Computed values

## Ba3GaO5 (space group I4/mcm), (112) surface
DFT (r2SCAN) results
specific surface energy: 0.7 J/m^2

## Ca$_2$InN (space group Cmcm, No. 63), (0 2 1) surface
DFT (r2SCAN) results
specific surface energy: 0.8 J/m^2

## KLaTe$_4$ (space group P4/nbm, No. 125), (0 0 1) surface
DFT (r2SCAN) results
remark: may be polar
specific surface energy: 0.6 J/m^2

## NaCa$_2$Ge$_3$O$_8$(OH) (space group P-1, No. 2), (1 0 0) surface
DFT (r2SCAN) results
specific surface energy: 0.7 J/m^2

## MgZr2Ga2 (space group P4/mbm), (100) surface
DFT (r2SCAN) results
specific surface energy: 1.7 J/m^2

## VCr3Ga2C2 (space group P3m1), (10-10) surface, no spin
DFT (r2SCAN) results
specific surface energy: 1.9 J/m^2

## MoFeSi (space group Pnma, No. 62), (0 1 2) surface
DFT (r2SCAN) results
specific surface energy: 2.4 J/m^2

## Hf$_2$Cu$_2$In (space group P4$_2$/mnm, No. 136), (1 0 2) surface
DFT (r2SCAN) results
specific surface energy: 2.0 J/m^2

## pilsenite (Bi$_4$Te$_3$) (space group R-3m, No. 166), (10-17) surface
r2SCAN+rVV10 results
specific surface energy: 0.4 J/m^2

## K$_4$HfTe$_4$ (space group P4$_2$/nmc, No. 137), (2 1 0) surface
r2SCAN+rVV10 results
specific surface energy: 0.2 J/m^2

## Ag$_6$Mo$_{10}$O$_{33}$ (space group P-1, No. 2), (0 1 0) surface
DFT (r2SCAN) results
specific surface energy: 0.1 J/m^2

## ScZr$_6$N$_8$ (space group Fm-3m, No. 225), (1 0 0) surface
DFT (r2SCAN) results
specific surface energy: 1.5 J/m^2

## La$_5$Ru$_3$Ga$_2$ (space group I2$_1$3, No. 199), (2 1 0) surface
DFT (r2SCAN) results
remark: perhaps lowered by a distortion
specific surface energy: 1.1 J/m^2

## Ti5ON4 (space group Immm), (105) surface
DFT (r2SCAN) results
specific surface energy: 1.4 J/m^2

## orthorhombic perovskite CaHfO$_3$, (0 0 1) surface
DFT (r2SCAN) results
specific surface energy: 1.4 J/m^2

## In$_6$SnBr$_8$ (space group R-3, No. 148), (10-11) surface
r2SCAN+rVV10 results
specific surface energy: 0.2 J/m^2